First-principles data

Formula, Case, Method, Remark, PKa at 25 °C
the aqueous equilibrium [Cu(C5H7O2)(H2O)] ⇌ [Cu(C5H7O2)(OH)]⁻ + H⁺, "ligand, in any protonation state: acetylacetonate", ωB97M-V/SMD//B3LYP-D4 with 12 explicit outer waters plus a DLPNO-CCSD(T) correction found without them, the same calculation in ωB97M-V/SMD missed its lab check; the method's mean absolute error on like measurements is 1.9 log units, 8.9